| formula | space group | case | theory | remark | result |
|---|---|---|---|---|---|
| an O vacancy with added F near the interface of SiO2 on Si0.75Ge0.25(001) strained to Si | - | 1.8 Å into the amorphous SiO2 from interface 1 | HSE06 hybrid DFT | one site in one model; not checked against measurements | binding energy (positive if bound) relative to interstitial F 5.3 Å into the amorphous SiO2 (Fermi level at the CBM of Si0.75Ge0.25) 0.78 eV |
| the gas-phase dissociative ionization e⁻ + TiCl4(PH3) → TiCl3(PH3)⁺ + Cl + 2 e⁻ | - | - | r2SCAN-D4//ωB97X-D3(BJ) | not checked against measurements | thermochemical threshold energy at 0 K 10.81 eV |
| Pca2₁ ZrO2 with 12.5% Ce on the cation sites | - | (111) film, 0% biaxial strain, one Zr28Ce4O64 SQS | r2SCAN+rVV10 | - | effective coordination number of Ce 6.8; mean bond length of Ce 2.273 Å; effective coordination number of Zr 6.7; mean bond length of Zr 2.151 Å; effective coordination number of O 3.4; mean bond length of O 2.161 Å |
| amorphous 1:1:2 indium-gallium-zinc oxide | - | O atom (bonded to 1 In, 1 Ga and 1 Zn; 3.65 Å from the defect) at interstitial H (charge -1; as H on metal; nearest metals In at 1.8 Å, In at 2.0 Å, In at 2.9 Å, Zn at 3.0 Å and Zn at 3.0 Å) | LAK on r2SCAN geometries | such values missed their lab check; a learned potential made the glass; usually not the lowest form at this charge; includes a lasting rearrangement of the glass | quadrupole coupling C_Q of ¹⁷O 4.20 MHz |
| TaN(10-11) surface reaction (CH3)3CNH* → (CH3)3CN* + H* (ε phase, N-terminated slab) | - | - | r2SCAN+rVV10//rev-vdW-DF2 | not checked against measurements | reaction energy (each species adsorbed separately) -0.96 eV |
| layer of F adatoms on NiSi(010) with Ni/Si termination (lattice constants b < a < c) | - | surface cell area 1.16 nm² | optB88-vdW//rev-vdW-DF2 | not checked against measurements; the surface itself rearranges; at best metastable in rev-vdW-DF2; may be far too high, as forms that rebuild the surface were set aside | mean formation energy per adsorbate (13.9 per nm², against F2(g)) -3.79 eV; mean formation energy per adsorbate (14.7 per nm², against F2(g)) -3.66 eV |
| BH2OC(CH3)(CHC(CH3)(O)) adsorbed on Ru(0001) | - | - | rev-vdW-DF2 | this method missed its lab check on binding energies | harmonic free energy of adsorption at 10 Pa (200 °C) -1.33 eV; harmonic free energy of adsorption at 10 Pa (300 °C) -1.01 eV; harmonic free energy of adsorption at 10 Pa (400 °C) -0.69 eV |
| Si | Fd-3m | ordered alloy with germanium at a site fraction x = 1/32 on the silicon sublattice, electrically neutral I-43m cell of Si31Ge, tensile test along [111], fully relaxed apart from the imposed strain | r2SCAN meta-GGA | - | volume change (at 15% tensile strain) 11.6 %; volume change (at 17.5% tensile strain) 13.8 %; volume change (at 20% tensile strain) 16.0 %; volume change (at 22.5% tensile strain) 18.4 % |
| Ga2O3 in the amorphous phase | - | Ga atom (neighbours O at 1.88, 1.90, 1.92 and 2.29 Å; nearest metal Ga at 2.63 Å; 2.8 Å from the defect) with the most spin in its sphere at an O vacancy holding one H (charge 0; as H on metal; the missing O was bonded to 3 Ga; nearest metals Ga at 1.7 Å, Ga at 1.9 Å, Ga at 2.1 Å, Ga at 2.8 Å and Ga at 3.1 Å) | HSE06 on r2SCAN geometries | not checked against measurements; a learned potential made the glass; this method's Ga and In couplings were 30 to 70% too small in two measured radicals; the isotropic part lacks core polarization; this form is never the stable one in HSE06 | isotropic ⁶⁹Ga hyperfine coupling 2528 MHz; principal ⁶⁹Ga hyperfine value (smallest in size) 2472 MHz; principal ⁶⁹Ga hyperfine value (middle in size) 2476 MHz; principal ⁶⁹Ga hyperfine value (largest in size) 2635 MHz |
| amorphous Si3N4 with 4.3 × 10¹⁴ F/cm² and 4.3 × 10¹⁴ NH/cm² | - | reaction HfCl4 → HfCl3* + Cl* (opening one of the surface's Si-N bonds), 1.16 nm² supercell | HSE06-D3(BJ)//r2SCAN+rVV10 | r2SCAN+rVV10 missed its lab check on barriers; its edge-sharing tetrahedra may be unusually reactive; one patch of a glass that a learned potential made; the saddle covers only part of the step; the slab has a lower form | activation barrier (from the adsorbed state) 1.28 eV; transition-state energy (relative to the separated reactants) 0.11 eV |
| Al2O3 | - | Al recoil, corundum, CN = 6 (O), 190 atoms, 0 K, PKA direction [1 -0.12 -0.88 -0.05], 38° off a PKA-to-ligand vector, impact parameter b = 0.8 Å to Al 2.7 Å ahead | r2SCAN molecular dynamics | this method missed its lab check in oxides | threshold displacement energy (for any lasting damage) 77.5 eV; threshold displacement energy (for a Frenkel pair, not necessarily of the struck atom) 77.5 eV |
| hydroxylated α-cristobalite SiO2(101) (single silanols, 4.9 OH/nm²) | - | C atom (in C2H6Al; bonded to 3 H and Al; one of 2 alike) of the adsorbed product of the step O-SiMe3* + AlMe3 → O-AlMe2* + SiMe4 (earlier: SiMe3(NMe2) binds at O-H and loses NMe2 as HNMe2), adsorption density 0.61 nm⁻² | r2SCAN+rVV10 | the product may have lower forms | shortest bond length C-H 1.09 Å; longest bond length C-H 1.10 Å; bond length C-Al 1.96 Å; height above the adsorbate-free surface's top heavy atom 1.9 Å |
| low-density a-InGaZnO4 model with ρ = 5.53 g·cm⁻³ | - | O atom (bonded to 3 In; 3.72 Å from the defect) at interstitial H (charge -1; as a hydroxyl; nearest metals Zn at 2.4 Å, Zn at 2.4 Å, Ga at 2.5 Å, In at 2.9 Å and Ga at 2.9 Å) | LAK on r2SCAN geometries | such values missed their lab check; a learned potential made the glass; metals trap two of the electrons, and in HSE06 such forms are almost never as stable as charge +1; includes a lasting rearrangement of the glass | quadrupole coupling C_Q of ¹⁷O 3.09 MHz |
| one Ge atom filling a single Ta vacancy 1.3 Å beneath the Al-terminated (110) facet of Al3Ta | - | Ge shifts off the site during geometry optimization | BEEF-vdW on rescaled rev-vdW-DF2 geometries | the same calculation in rev-vdW-DF2 missed its lab check on pure metals | substitution energy (Ge taken from solid Ge, Ta returned to solid Ta) 1.95 eV; segregation energy (from the like site 4.0 Å deep, negative if this site is favored) -0.46 eV |
| a-HfO2 (6.7 OH/nm²) | - | reaction [C2H5O]* + HfI4 → I* + [C2H5O]HfI3 at a full inhibitor layer of ethanol (bound by EtOH + OH* → C2H5O* + H2O; 5.9 per nm²), less one molecule per cell,, 1.19 nm² supercell | rev-vdW-DF2//r2SCAN+rVV10 | not checked against measurements; a lower path may exist; from a constrained structure, not a true saddle; one patch of a glass that a learned potential made; the top may be a constrained point on the way into the layer | transition-state energy (relative to the separated reactants) 0.12 eV |
| isolated system of one neutral cesium atom and one neutral platinum atom | - | state: lowest found, energy reference: free atoms | scalar-relativistic r2SCAN | not checked against measurements; lacks spin-orbit coupling, which matters here | interaction energy (1.2 Å apart) 136.6 eV; interaction energy (1.3 Å apart) 86.38 eV; interaction energy (1.4 Å apart) 54.37 eV; interaction energy (1.5 Å apart) 33.72 eV; interaction energy (1.6 Å apart) 20.28 eV; interaction energy (1.8 Å apart) 5.870 eV |
| isolated system of one neutral krypton atom and one neutral cesium atom | - | lowest-energy spin-unrestricted solution found | scalar-relativistic r2SCAN | - | net number of unpaired spins (0.3 Å apart) 1; net number of unpaired spins (0.35 Å apart) 1; net number of unpaired spins (0.4 Å apart) 1; net number of unpaired spins (0.45 Å apart) 1; net number of unpaired spins (0.5 Å apart) 1; net number of unpaired spins (0.6 Å apart) 5 |
| the gas-phase reaction WI3 → WI2 + I | - | - | a collision-limit estimate on r2SCAN-D4//PBE0-D3(BJ) | not checked against measurements | log10 of an upper bound on the high-pressure rate constant in s⁻¹ (200 °C) -15.6; log10 of an upper bound on the high-pressure rate constant in s⁻¹ (300 °C) -9.9; log10 of an upper bound on the high-pressure rate constant in s⁻¹ (400 °C) -5.9 |
| gas-phase reaction CH3F → CH3 + F | - | - | ωB97M-V//PBE0-D3(BJ) | - | bond dissociation enthalpy at 298 K 461.4 kJ/mol; Gibbs energy of reaction at 298 K and 1 bar 422 kJ/mol; Gibbs energy of reaction at 500 K and 1 bar 395 kJ/mol; Gibbs energy of reaction at 700 K and 1 bar 366 kJ/mol |
| hydroxylated monoclinic ZrO2(-111) with 4.5 bridging OH nm⁻² | - | reaction O-H* + Ru(EtCp)2 → O-Ru(EtCp)* + EtCpH (Ru(EtCp)2 = bis(ethylcyclopentadienyl)ruthenium) at a full inhibitor layer of trimethoxy(propyl)silane (bound by Si(nPr)(OMe)3 + H* → SiC5H13O2* + CH4O; 2.3 per nm²), less one molecule per cell,, surface cell area 1.33 nm², p = 10 Pa | transition-state theory on r2SCAN+rVV10 | not checked against measurements; with estimated vibrations | Arrhenius activation energy of the reaction from the adsorbed state (250 °C) 2.92 eV; log10 of the prefactor of the reaction from the adsorbed state in s⁻¹ (250 °C) 12.5; log10 of the rate constant of the reaction from the adsorbed state in s⁻¹ (250 °C) -15.6; log10 of the reverse rate constant in s⁻¹ (250 °C) 8.7; log10 of the reaction probability per collision (250 °C) -23.5 |
| iPr-dad adsorbed on Si-terminated CoSi2(111) | - | iPr-dad: 1,4-diisopropyl-1,4-diazabutadiene | rev-vdW-DF2 | - | zero-point energy change on adsorption 0.08 eV; net Bader charge on the adsorbate -1.28 e; work function change on adsorption (one adsorbate per 1.49 nm²) -0.97 eV; highest harmonic wavenumber of the adsorbate 3067 cm-1 |
| Pb-substituted Pbca ZrO2 (antipolar orthorhombic), Pb/(all cations) = 3.12%, compensating O vacancy site fraction = 1.56% | - | 0 GPa, Zr31PbO63 quasirandom supercell, single configuration | GGA-PBEsol | not checked against measurements | energy relative to the polar Pca21 phase -8.4 meV per formula unit |
| TaCl5 adsorbed on single-layer MoS2 without a substrate | - | not dissociated, surface concentration 0.72E14 cm-2 | ωB97M-V//r2SCAN+rVV10 | not checked against measurements | adsorption energy (negative if bound) -0.59 eV |
| gaseous SiMe(NMe2)3 | - | name: tris(dimethylamino)(methyl)silane | ωB97X-D3(BJ) | - | Si-C distance (center to ligand) 1.870 Å; Si-N distance (center to ligand) 1.724 Å; C-Si-N angle 109 degrees; N-Si-N angle 110 degrees |
| bare W(110) | - | reaction HfCl4 → HfCl3* + Cl* at a full inhibitor layer of benzenethiol (bound by PhSH → C6H5* + S* + ½ H2; 2.0 per nm²), 1.48 nm² cell, gas at 10 Pa | transition-state theory on r2SCAN+rVV10 | not checked against measurements; the product can fall back, so it assumes a further step that takes 1 s; with estimated vibrations | log10 of the net rate per site in s⁻¹, ignoring competing reactions (150 °C) -0.3; log10 of the net rate per site in s⁻¹, ignoring competing reactions (250 °C) -2.3; log10 of the net rate per site in s⁻¹, ignoring competing reactions (350 °C) -4.1 |
| Pt (111), bare | - | tetrakis(dimethylamido)hafnium adsorbed, surface cell area 1.07 nm², p = 10 Pa | transition-state theory on r2SCAN+rVV10 | its electronic state is in doubt | log10 of the equilibrium fractional coverage by the intact molecule, ignoring reactions (250 °C) 0.0 |
| ferroelectric orthorhombic (Pca2_1) Hf0.25Zr0.75O2 with 6.25% uncompensated oxygen vacancies (per O site) | - | 0 GPa, Zr24Hf8O60 quasirandom supercell, single configuration | r2SCAN+rVV10 | not checked against measurements | lattice constant a 5.254 Å; lattice constant b 5.053 Å; lattice constant c 5.043 Å |
| bare TiN(100) | - | (1-ethyl-1,4-cyclohexadiene)(ethylbenzene)ruthenium adsorbed, 1.16 nm² cell | r2SCAN+rVV10 | not checked against measurements; a lower, reacted state exists; crowded by its periodic images | molecular adsorption energy (negative if bound) -1.24 eV |
| Ni3Sn2 | Pnma | r2SCAN-relaxed structure, b < a < c | HSE06 + Boltzmann transport with a constant mean free path | the same calculation in r2SCAN missed its lab check | ordinary weak-field Hall coefficient at 295 K (negative if electron-like) (field along a) 1.64 ×10⁻¹⁰ m³/C; ordinary weak-field Hall coefficient at 295 K (negative if electron-like) (field along b) 3.00 ×10⁻¹⁰ m³/C; ordinary weak-field Hall coefficient at 295 K (negative if electron-like) (field along c) 0.526 ×10⁻¹⁰ m³/C; ordinary weak-field Hall coefficient at 295 K (negative if electron-like) (averaged over directions) 1.73 ×10⁻¹⁰ m³/C |
| anatase polymorph of TiO2 with 1 O-site vacancy and substitution of 2 Ti by Dy per 16 formula units | - | energetically preferred among sampled configurations, mechanically free, P1 structure | r2SCAN+rVV10 | not checked against measurements; the anatase cell is probably only metastable | effective coordination number of Dy 5.7; largest displacement of Dy from its ideal site 0.09 Å; largest displacement of O from its ideal site 0.58 Å |
| Si dangling bond with three C neighbors and an added H atom near the 4H-SiC(11-20)/SiO2 interface | - | depth 0.8 Å in 4H-SiC, interface 2 | HSE06 hybrid DFT | one site in one model | net spin moment (charge state 0) 0.00 μB |
| SiFBr⁻ formation by electron attachment to gas-phase SiF2Br with loss of a neutral fluorine atom | - | - | B2GP-PLYP-D3(BJ)//ωB97X-D3(BJ) | not checked against measurements | thermochemical threshold energy at 0 K 3.70 eV |